Simulation summary

compound, space group, system, functional, remark, result
pristine (-111) facet of m-HfO₂, -, "intact adsorbed HfI4, adsorbed at an areal density of 0.76/nm²", r²SCAN on r²SCAN+rVV10 geometries, -, shift of the vacuum level by the adsorbate (relative to the adsorbate-free surface) 0.88 eV
CdS, F-43m, "(110) surface, 18.7 Å slab model cleaved across an interlayer gap of 2.08 Å, relaxed with (1×1) periodicity, each face ending in Cd and S, S atom 2.25 Å deeper than the atom nearest the vacuum", DFT-r2SCAN, -, outward displacement from the bulk site -0.03 Å; lateral displacement from the bulk site 0.01 Å; Bader charge -0.91 e; shortest S-Cd distance 2.493 Å
a-InGaO (In:Ga = 2:1), -, "In atom (with a share of the trapped electrons; neighbours O at 2.12, 2.14, 2.20, 2.24 and 2.36 Å; nearest metal Ga at 3.08 Å; 2.83 Å from the defect) at interstitial H (charge -1; as a hydroxyl; nearest metals In at 2.5 Å, Ga at 2.7 Å, In at 2.8 Å, In at 2.8 Å and Ga at 2.9 Å)", HSE06 on r²SCAN geometries, "such values missed their lab check, which had only other elements; a learned potential made the glass; it may ionize in a larger cell; metals trap two of the electrons, and in HSE06 such forms are almost never as stable as charge +1; includes a lasting rearrangement of the glass", quadrupole coupling C_Q of ¹¹⁵In 228 MHz; field-gradient asymmetry η 0.78
Nb₂N, P-31m, "vacancy-mediated Zr diffusion, at a Nb lattice site with a paired Nb vacancy, rich limits bounded by the pure elements or by spontaneously forming vacancies, no competing compounds included", optB86b-vdW on r²SCAN geometries, the same calculation in r2SCAN missed its lab check; diffusion in real samples may be far faster, activation energy of diffusion with equilibrium vacancies (Nb-rich) 6.16 eV; activation energy of diffusion with equilibrium vacancies (N-rich) 4.58 eV
InP(110) (bare), -, "band of the antisymmetric C-H stretch of CH3 bonded to N (the higher in wavenumber of 2 such; 2 modes per cell) at the reacting site after the step SiMe3(NMe2) → SiMe3* + NMe2*, simulation cell of 1.5 nm²", rev-vdW-DF2, the product may have lower forms, mean length of the stretching bonds 1.105 Å
diamond cubic Si, Fd-3m, "Al on Si's site next to Se on Si's site, charge 0, spin 1/2, about C3v symmetry, nucleus: Si with 3 Si at 2.34 Å and 1 Se at 2.50 Å, with the most spin, mean of 3 alike", PBEsol on HSE06 geometries, probably depends on the cell's size; the isotropic part lacks core polarization, isotropic ²⁹Si hyperfine coupling a -19.1 MHz; axial ²⁹Si hyperfine coupling b (A∥ = a + 2b) -10.3 MHz
rutile GeO2, P42/mnm, "interstitial Al, charge +3", DFT-HSE06, -, on-site force constant of Al (softest direction) 11.1 eV/Å²; on-site force constant of Al (intermediate direction) 22.0 eV/Å²; on-site force constant of Al (stiffest direction) 49.4 eV/Å²
reaction 2 WOCl4(g) + 6 HI(g) → W(s) + WO2Cl2(g) + 3 I2(g) + 6 HCl(g), -, -, RPBE//rev-vdW-DF2, "this method missed its lab check, putting depositions too far uphill", electronic reaction energy 1.67 eV; reaction free energy with each gas at 1 bar (200 °C) 0.52 eV; reaction free energy with each gas at 1 bar (300 °C) 0.26 eV; reaction free energy with each gas at 1 bar (400 °C) 0.00 eV
"a free-standing (0001) film of 7 cation layers cut from α (corundum, R-3c) Al2O3", -, "indexed on a 4.8 × 4.8 × 13.0 Å cell, 2×2 cell, bare, doped with 2 Ca for Al and 1 O vacancy per 78 Å² cell, dopants in the outermost cation layer", LDA on r²SCAN+rVV10 geometries, the same calculation in r2SCAN+rVV10 missed its lab check; includes a lasting rearrangement of the host with the dopants in the middle, segregation energy from the film's middle (negative if favorable) -1.145 eV per Ca
clean (001)-oriented C54 TiSi₂ surface, -, "C atom (bonded to 3 H and Si; one of 3 alike) of intact adsorbed SiMe3(OMe), adsorbed at an areal density of 0.64/nm²", PBEsol ΔSCF on r²SCAN+rVV10 geometries, "not checked against measurements; the thin slab distorts; the surface is metastable, as it has a lower form; at best metastable, as a reacted form is lower; a bond of the surface opens; the hole is probably overscreened in this small cell", "core-level C 1s binding-energy shift (relative to C bonded to 3 H and Si in gaseous SiMe3(OMe), after adding the adsorbate-free surface's work function) -1.13 eV"
unsupported (001) nanosheet comprising 6 cationic layers of m-ZrO₂ (P21/c), -, "p(2×1), clean surfaces, 1 substitutional Zn at Zr sites with 1 O vacancy per 54 Å² cell, dopants in the middle of the film", LDA on r²SCAN+rVV10 geometries, not checked against measurements; the doped film is only metastable, solution energy (taking up wurtzite ZnO and giving off monoclinic ZrO2) 1.588 eV per Zn; magnitude of the change on doping in the vacuum-level step 0.20 eV
GaP, -, "S substituting for P adjacent to a P vacancy, at the energy minimum of the migration path", DFT-r2SCAN, a rival form or path lies close; not checked against measurements, "lowest principal value of the elastic dipole (positive if it expands the crystal) (charge -2, Fermi level at the valence band top) -13.4 eV; middle principal value of the elastic dipole (positive if it expands the crystal) (charge -2, Fermi level at the valence band top) 1.6 eV; highest principal value of the elastic dipole (positive if it expands the crystal) (charge -2, Fermi level at the valence band top) 3.4 eV"
the gas-phase abstraction MoH2(EtCp)2 + CH3 → MoH2(cyclo[C(CHCH3)CHCHCHCH])(EtCp) + CH4, -, -, transition-state theory with Eckart tunneling on PW6B95-D3(BJ)//ωB97X-D3(BJ), not checked against measurements, "log10 of the rate constant in cm³ molecule⁻¹ s⁻¹ (100 °C, high-pressure limit) -16.6; log10 of the rate constant in cm³ molecule⁻¹ s⁻¹ (200 °C, high-pressure limit) -16.1; log10 of the rate constant in cm³ molecule⁻¹ s⁻¹ (300 °C, high-pressure limit) -15.6; log10 of the rate constant in cm³ molecule⁻¹ s⁻¹ (400 °C, high-pressure limit) -15.2"
zincblende ZnS, -, "P substituting for S, charge 0, D2d but nearly Td symmetry", PBEsol at r²SCAN's lattice, the cell may be too small; may depend on the cell's size and k-points, mean distance from P to 4 Zn neighbours (for the defect's P) 2.308 Å
Q³ α-cristobalite SiO₂(101) surface (4.9 SiOH nm⁻²), -, "band of the umbrella of CH3 bonded to Ga (2 modes per cell) at the reacting site after the step O-SiMe3* + GaMe3 → O-GaMe2* + SiMe4 (earlier: SiMe3(NMe2) binds at O-H and loses NMe2 as HNMe2), simulation cell of 1.6 nm²", DFT-PBEsol, "not checked against measurements; the product may have lower forms; rough, from few k-points", "infrared intensity (per cell, summed over both in-plane directions) 14 km/mol"
bixbyite In₂O₃, -, "Ge substituting for In adjacent to N substituting for O, charge +3, C1 symmetry, local vibrational mode: the highest of 2, mainly a stretch of O-N", RPBE at r²SCAN's lattice, "its lab check passed, but had no case like this", harmonic wavenumber 1072 cm-1